First-principles data

| crystal | space group | system | theory | remark | result |
|---|---|---|---|---|---|
| vanadium monotelluride | P4/nmm | - | r2SCAN+rVV10 | - | formation energy -0.33 eV per atom |
| PbRbIO₆ (0001) surface | P6₃22 | terminated by a half layer of Rb, with 3 O beneath | r2SCAN meta-GGA | - | tensile surface stress averaged over directions -0.2 N/m |
| C₆H₆BrClKNO₃S | P2₁/c | - | r2SCAN+rVV10 | - | layer spacing in the crystal 15.26 Å; shortest contact between layers 2.64 Å |
| AlIn₇Sb₈ (100) surface | F-43m | terminated by a half layer of In, with 4 Sb beneath, from the bulk band edges | HSE06 hybrid DFT | - | ionization potential 4.62 eV |
| KLiZnP2O7 | Pmc21 | (110) surface, ending in half a plane of K over 2 O | r2SCAN meta-GGA | - | outer atoms move out from slab middle (K) -0.30 Å |
| AuPt₃Ca₄ (101) surface | P4/mmm | terminated by a half layer of PtAu, with 2 Ca beneath | r2SCAN meta-GGA | - | tensile surface stress averaged over directions 1.0 N/m |
| WO3 | Pbcn | neutral W vacancy, W-rich | r2SCAN meta-GGA | - | change of net moment 0.0 μB |
| Sr₂PO₃N | Pnma | S at the N position | DD-RSH-CAM | - | transition level above valence band (+1/-1) 4.60 eV; transition level below conduction band (+1/-1) 2.08 eV |
| Ge₂SbS₃ (100) surface | P2₁/m | S-terminated, with Ge beneath | r2SCAN+rVV10 | - | work function 5.22 eV |
| AuRb₃Ge₄ | Pmmn | As at the Ge position, Wyck. 4f, x/a = 0.55, y/b = 0.25, z/c = 0.56 | r2SCAN with HSE06 band edges | further charges may be stable | unpaired electrons (charge +1) 0.00; unpaired electrons (charge 0) 1 |
| NbO₅As | P4/n | Mo at the As position | DD-RSH-CAM | further charges may be stable | transition level above valence band (+1/0) 4.53 eV; transition level below conduction band (+1/0) 1.80 eV |
| Zn₂Si₂As₃P | C2 | vacant P site | r2SCAN with HSE06 band edges | further charges may be stable | zero phonon line (electron capture at charge +1) 1.00 eV; relaxation energy (electron capture at charge +1) 0.17 eV; mean phonon energy (electron capture at charge +1) 28 meV; lower bound on the Huang Rhys factor (electron capture at charge +1) 6.3; classical barrier to nonradiative capture (electron capture at charge +1) 0.97 eV; emission peak if radiative (electron capture at charge +1) 0.82 eV |
| Au₂Sr₄BaO₈ | I4/mmm | H in an interstitial position, in the growth environment that most promotes this defect | r2SCAN with HSE06 band edges | - | formation energy with Fermi level in mid gap 1.10 eV |
| HgCu₂GeSe₂S₂ | C2 | Al at the Ge position | r2SCAN with HSE06 band edges | - | transition level above valence band (0/-1) 0.02 eV; transition level below conduction band (0/-1) 0.74 eV |
| IrSbP (100) surface | P2₁/c | Sb-terminated, with Ir beneath | r2SCAN meta-GGA | - | work function 5.09 eV |
| ZnBe3O4 | I-42m | neutral O vacancy, O-rich | r2SCAN meta-GGA | - | unrelaxed formation energy 6.95 eV; change of net moment 0.0 μB |